Calculated properties

According to r2SCAN+rVV10, HBr adsorbed on Cl-terminated Ge(111), with one Cl on each top Ge atom (intact molecule, surface coverage 0.80 nm^-2) has a Bader net charge on the adsorbed molecule or its fragments of 0.00 e and a vacuum level shift upon adsorption of 0.25 eV.

At the rev-vdW-DF2 level, CHCCHCHCHC(ads) on TiN(100) with N/Ti termination shows a net adsorbate charge (Bader partitioning of the electron density) of -0.74 e, an adsorbate-induced work function change, one adsorbate per 1.07 nm² of 0.39 eV and an ω_max of the adsorbate (harmonic) of 3140 cm^-1.

According to rev-vdW-DF2, adsorbed HI on Ru(0001) (cyclopentadienyl precoverage 1.9 nm⁻²) (periodic surface cell of 1.59 square nanometres) has a net adsorbate charge (Bader partitioning of the electron density) of -0.03 e, an adsorption-induced work function change of -0.12 eV and an ω_max of the adsorbate (harmonic) of 1360 cm^-1.

According to rev-vdW-DF2, CH3 on Si-terminated CoSi2(111) with 9.9 Cl atoms per nm² preadsorbed (periodic surface cell of 1.12 square nanometres) (remark: the surface itself rearranges; the layer rearranges into a higher form than its reference, and a lower one may exist; an adsorbed state may be short-lived; the layer has a lower arrangement that the search missed; may include a further rebuilding of the surface) has a net adsorbate charge (Bader partitioning of the electron density) of -0.58 e, an adsorption-induced work function change of -0.13 eV and an ω_max of the adsorbate (harmonic) of 3058 cm^-1.

According to rev-vdW-DF2, Al(C2H5)3 on Al/Rh-terminated RhAl(110) in the presence of preadsorbed PF3 (3.0 × 10¹⁴ cm⁻²) (periodic surface cell of 1.01 square nanometres) (remark: a bond is so stretched that an adsorbate may be little more than its pieces; the layer rearranges into a higher form than its reference, and a lower one may exist; an adsorbed state may be short-lived; it may split as it lands) has a net adsorbate charge (Bader partitioning of the electron density) of 0.49 e, an adsorption-induced work function change of -0.38 eV and an ω_max of the adsorbate (harmonic) of 3045 cm^-1.

According to r2SCAN+rVV10, O3 adsorbed on graphite(0001) (coverage 0.77 per nm², intact) has a Bader net charge on the adsorbed molecule or its fragments of -0.27 e and a work function change upon adsorption of 0.95 eV.

At the rev-vdW-DF2 level, SiH3SiHSiH3/C54-TiSi2(111) (Si termination, C6H6 precoverage 1.7 nm⁻²) (periodic surface cell of 1.82 square nanometres) (remark: an adsorbate has partly split) shows a net adsorbate charge (Bader partitioning of the electron density) of -0.51 e, an adsorption-induced work function change of 0.12 eV and an ω_max of the adsorbate (harmonic) of 2135 cm^-1.

At the r2SCAN+rVV10 level, NO/fluorinated w-ZnO(10-10) (11.9 F nm⁻²) (intact molecule, surface coverage 0.75 nm^-2) (remark: the gap nearly closes, so it's sensitive to the cell and method; the surface is metastable, as it has a lower form) shows a Bader net charge on the adsorbed molecule or its fragments of 0.01 e, a vacuum level shift upon adsorption of -0.15 eV and an absolute net spin population of the adsorbate from Hirshfeld analysis of 0.88 μB.